First-principles data

According to PET-OMat-S (machine-learned potential), tetragonal HfAg5 (P4/mmm, no. 123) has an incompressibility of 90 GPa.
At the DFT (PBEsol) level, cubic CuBaF3 (Pm-3m, no. 221) shows an incompressibility of 78 GPa.
According to SevenNet-0+D3(BJ) (machine-learned potential), orthorhombic Al3NP2 (Imm2, no. 44) has an incompressibility of 97 GPa.
At the SevenNet-l3i5 (machine-learned potential) level, orthorhombic HfTa3CN3 (Amm2, no. 38) shows an incompressibility of 315 GPa.
At the r²SCAN+rVV10 level, Ga2SnGeSe2 (R3m) shows an incompressibility of 35 GPa.
At the PET-OMat-S (machine-learned potential) level, rhombohedral MgCd2InPd6Si2 (R3m, no. 160) shows an incompressibility of 122 GPa.
At the PET-OMat-S (machine-learned potential) level, NaAgZnS2 (P3m1) (remark: doubtful: the cell is unstable against strain in DFT) shows an incompressibility of 31 GPa.
According to PET-OMat-S (machine-learned potential), hexagonal ScV2B6 (P6/mmm, no. 191) has an incompressibility of 244 GPa.
At the DFT (PBEsol) level, Ba2SnS4 (Ama2) shows an incompressibility of 31 GPa.
At the DFT (PBEsol) level, VMoSi2Ge2 (Cm) shows an incompressibility of 181 GPa.
According to hybrid DFT (HSE06), cubic ScRhCuMg (F-43m, no. 216) has an incompressibility of 106 GPa.
According to PET-OMat-S (machine-learned potential), cubic Y2AgSn (Fm-3m, no. 225) has an incompressibility of 63 GPa.